Calculated properties

With r2SCAN with spin–orbit coupling, we obtain for triclinic C<sub>14</sub>H<sub>13</sub>Ag<sub>2</sub>NO<sub>5</sub>P<sub>2</sub> in P-1 a valence spin splitting of 0.00 meV, a valence spin splitting coefficient α of 0.00 eV Å, a conduction spin splitting of 0.00 meV and a conduction spin splitting coefficient α of 0.00 eV Å.

With r²SCAN, we obtain for tetragonal Ta-Ru-Pd compound TaRu<sub>2</sub>Pd in P4/mmm a shear modulus of 149 GPa, a Young's modulus of 380 GPa, a Poisson ratio of 0.27, a density of 13.9 g/cm³, a hydrostatic bulk modulus of 279 GPa and a universal anisotropy index of 0.66.

With r²SCAN, we obtain for tetragonal ytterbium ruthenium germanide YbRuGe in P4/nmm a formation energy of -0.67 eV/atom.

With HSE, we obtain for Ra3Bi2O6 in I4/mmm a calculated band gap of 1.29 eV.

With r2SCAN+rVV10, we obtain for orthorhombic rubidium aluminum antimonide Rb<sub>3</sub>AlSb<sub>2</sub> in Ibam an electron mass (along a) of 0.15 m_e, an electron mass (along c) of 0.21 m_e and an electron mass (along b) of 0.22 m_e.

Calculations on Ti2TaRu in P4/mmm with r²SCAN yield a mean Bader charge (Ti) of 1.20 e, a mean Bader charge (Ta) of -0.78 e and a mean Bader charge (Ru) of -1.62 e.

With r²SCAN, we obtain for orthorhombic chromium manganese silicide CrMn<sub>2</sub>Si<sub>6</sub> in C222 a nearest neighbours (Mn–Si) of 2.42 Å, a nearest neighbours (Si–Si) of 2.46 Å and a nearest neighbours (Cr–Si) of 2.48 Å.

With HSE, we obtain for SrGeS2 in Pm a calculated band gap of 1.40 eV.

Calculations on CaPtAl2 in R3m with r²SCAN yield a wavelength (dip in reflectance) of 680 nm and a reflectance (dip in reflectance) of 55 %.

Calculations on monoclinic rubidium magnesium cobalt chloride RbMgCoCl<sub>5</sub> in C2/c with r2SCAN+U+rVV10 yield a quadrupole coupling size (Mg) of 7.67 MHz, a highest NQR line (Mg) of 2.15 MHz, a field gradient Vzz (Co) of -1.85 ×10²¹ V/m², a field gradient's asymmetry (Co) of 0.71, a quadrupole coupling size (Co) of 18.8 MHz and a highest NQR line (Co) of 3.81 MHz.

Calculations on C10H6Br4Cl2HgN2 in P-4b2 with r2SCAN+rVV10 yield a mean Bader basin volume (Hg) of 19.0 Å³, a mean Bader basin volume (C) of 10.0 Å³, a mean Bader basin volume (N) of 13.4 Å³, a mean Bader basin volume (H) of 5.5 Å³, a mean Bader basin volume (Br) of 35.0 Å³ and a mean Bader basin volume (Cl) of 29.2 Å³.

With r²SCAN, we obtain for tetragonal Sr-Ca-Ag compound Sr<sub>3</sub>Ca<sub>12</sub>Ag in P4/mmm a net magnetic moment of 0.08 μB/atom.